First-principles data

Within DFT-r2SCAN, a neutral Ge vacancy in Fe4Ge [I4/m] (Ge-rich) (remark: ends as Fe on Ge's site beside a vacancy of Fe) is found to have a formation energy of 1.46 eV. Within DFT-r2SCAN, a (010)-oriented surface of marcasite-type cobalt diarsenide (top layer As, then Co) is found to have a surface energy of 1.43 J/m². Within DFT-r2SCAN, the P(Si)–N(i) pair in 4H-carborundum (remark: N_i can rearrange into a lower defect) is found to have a binding energy (positive if they attract) (P_Si(+1) + N_i(+1) → P_Si–N_i(+2)) of -0.22 eV, a binding energy (positive if they attract) (P_Si(+1) + N_i(0) → P_Si–N_i(+1)) of 0.51 eV and a binding energy (positive if they attract) (P_Si(+1) + N_i(-1) → P_Si–N_i(0)) of 1.00 eV. A (100)-oriented surface of lanthanum osmium boride (LaOs4B4) [P42/n, tetragonal] (top layer B, then B and Os) was studied in DFT-r2SCAN, where its tensile surface stress averaged over directions equals -0.7 N/m. Within r²SCAN with HSE06 band edges, Mg(La) in LaBa2SbO6 [R-3, rhombohedral] is found to have a unpaired electrons (charge +2) of 1, a unpaired electrons (charge +1) of 0.00, a unpaired electrons (charge 0) of 1 and a unpaired electrons (charge -1) of 0.00. N on O's site in BaAu2O4 [I41/a] was studied in r²SCAN with HSE06 band edges, where its transition level above valence band (+1/0) equals 0.48 eV, its transition level below conduction band (+1/0) equals 2.62 eV, its transition level above valence band (0/-1) equals 2.44 eV and its transition level below conduction band (0/-1) equals 0.66 eV. YCmCl6 [C2, monoclinic] was studied in r²SCAN+rVV10, where its volume equals 30.9 Å³ per atom. A (101)-oriented surface of intermetallic SrPd2Bi2 [P4/nmm, tetragonal] (top layer Sr, then PdBi) was studied in r²SCAN+rVV10, where its outer atoms move out from slab middle (Sr) equals -0.46 Å. Within r²SCAN+U+rVV10, a (20-1)-oriented surface of V2O5H2 [C2/m, monoclinic] (top layer a half layer of O, then H, from the bulk band edges) is found to have an electron affinity of 5.88 eV. Within r²SCAN+rVV10, a (0001)-oriented surface of elemental phosphorus [P-3m1, trigonal] (top layer P, then P) is found to have a calculated gap at face of 0.32 eV. NbO-type tungsten mononitride was studied in DFT-r2SCAN, where its states at Fermi level with spin-orbit coupling equals 0.28 per eV per atom and its cohesive energy with spin-orbit coupling equals 6.65 eV/atom. A (101)-oriented surface of ScSbTe3 [Pnma, orthorhombic] (top layer Sb, then a half layer of Te and Te, from the bulk band edges) was studied in r²SCAN+rVV10, where its ionization energy equals 4.41 eV. Within r²SCAN+U, a (10-14)-oriented surface of rhombohedral lanthanum nickel manganese oxide (top layer 2 O, then La2NiMnO2) is found to have a surface energy of 1.34 J/m². Within DFT-r2SCAN, a (201)-oriented surface of titanium nitride (Ti4N3) [Cmmm, orthorhombic] (top layer Ti4N3, then Ti4N3) is found to have an outer atoms move out from slab middle (Ti) of -0.09 Å and an outer atoms move out from slab middle (N) of 0.09 Å. Within DFT-r2SCAN, a (101)-oriented surface of CdMgSi2As4 [I-4, tetragonal] (top layer a half layer of As, then Cd, from the bulk band edges) is found to have an ionization energy of 4.97 eV. Within r²SCAN+rVV10 with HSE06 band edges, V(As) in Ga2CuAsTe2 [I-4m2, tetragonal] is found to have a unpaired electrons (charge +1) of 0.00, a unpaired electrons (charge -1) of 0.00, a unpaired electrons (charge -2) of 1 and a unpaired electrons (charge -3) of 0.00. Within r²SCAN+rVV10, a random alloy of LaTe0.733Bi0.267 [Fm-3m] is found to have a mean nearest neighbour distances (La–Te) of 3.25 Å and a mean nearest neighbour distances (La–Bi) of 3.26 Å. Within r²SCAN with HSE06 band edges, H(i) in orthorhombic silver aluminum oxide (at the chemical potentials of the host's decomposition phases) is found to have a formation energy with Fermi level in mid gap of 1.03 eV. Within r²SCAN+rVV10 with HSE06 band edges, F(S) in Zn4CdTe4S [Imm2, orthorhombic] is found to have a transition level above valence band (+1/-1) of 1.13 eV and a transition level below conduction band (+1/-1) of 0.88 eV. Within r²SCAN+rVV10 with HSE06 band edges, Br vacancy in RbSn2Br5 [I4/mcm] (site 16l at 0.16 0.66 0.36) is found to have a unpaired electrons (charge +1) of 0.00, a unpaired electrons (charge 0) of 1 and a unpaired electrons (charge -1) of 0.00. Within DFT-HSE06, the (110) surface of Ba3ZnON2 [P4/mmm] (ending in Ba3ZnON2 over Ba3ZnON2, from the bulk band edges) is found to have an ionization energy of 3.06 eV. Within DFT-r2SCAN, Cu on Ga's site next to Sn on Ga's site in zinc-blende GaAs [F-43m] is found to have a lowest energy found relative to the nearest pair (charge -1, 5.67 Å apart) of 0.17 eV. Within DFT-r2SCAN, a (10-1)-oriented surface of Cs2RbCoC6N6 [P21/c, monoclinic] (top layer N (out of CN2), then CN (out of CN2) and N) is found to have an outer atoms move out from slab middle (N) of -0.26 Å. Within DFT-HSE06, the Al(Si)–N(O) pair in zirconium orthosilicate [I41/amd, tetragonal] (remark: the host may rearrange around N_O(+4)) is found to have a binding energy (positive if they attract) (Al_Si(-1) + N_O(+4) → Al_Si–N_O(+3)) of 3.82 eV. A random mixed crystal of NixZn1−xWO4 (x = 0.25) [P2/c, monoclinic] was studied in r²SCAN+U, where its mean nearest neighbour distances (Ni–O) equals 2.07 Å and its mean nearest neighbour distances (Zn–O) equals 2.10 Å. O(F) in yttrium oxide fluoride [P21/c, monoclinic] was studied in r²SCAN with HSE06 band edges, where its zero phonon line (electron capture at charge 0) equals 5.31 eV, its relaxation energy (electron capture at charge 0) equals 1.42 eV, its mean phonon energy (electron capture at charge 0) equals 44 meV, its lower bound on the Huang Rhys factor (electron capture at charge 0) equals 32.1, its classical barrier to nonradiative capture (electron capture at charge 0) equals 2.66 eV and its emission peak if radiative (electron capture at charge 0) equals 3.89 eV. Within r²SCAN+U, a (010)-oriented surface of chromium(III) metaphosphate [P21/c, monoclinic] (top layer O, then PO) is found to have an outer atoms move out from slab middle (O) of 0.12 Å. Within r²SCAN with HSE06 band edges, F(O) in lanthanum zirconium oxide (La4Zr3O12) [P1, triclinic] (crystallographic site 1a located at 0.66, 0.49, 0.18) is found to have a transition level above valence band (+1/0) of 4.53 eV, a transition level below conduction band (+1/0) of 0.95 eV, a transition level above valence band (0/-1) of 5.32 eV and a transition level below conduction band (0/-1) of 0.16 eV. Within DFT-r2SCAN, V(O)^{0} in tetragonal yttrium digermanate (4a site (0.2, 0.2, 0), O-rich conditions) is found to have a unrelaxed formation energy of 4.52 eV and a change of net moment of 0.0 μB. A (0001)-oriented surface of magnesium iron aluminum silicide (Mg3FeAl9Si5) [P-62m, hexagonal] (top layer 2 Si, then 3 Al) was studied in DFT-r2SCAN, where its work function equals 4.56 eV. Mg(i) in dimagnesium silicate [P-3m1, trigonal] was studied in DFT-HSE06 (remark: further charges may be stable), where its transition level above valence band (+2/+1) equals 5.95 eV and its transition level below conduction band (+2/+1) equals 0.72 eV. The Si(Ge)–Sn(Ge) pair in alpha-germanium was studied in DFT-HSE06, where its binding energy (positive if they attract) (Fermi level at the valence band's top) equals -0.01 eV, its binding energy (positive if they attract) (Fermi level at mid-gap) equals -0.01 eV, its binding energy (positive if they attract) (Fermi level at the conduction band's bottom) equals -0.01 eV and its binding energy (positive if they attract) (between neutral defects) equals -0.01 eV.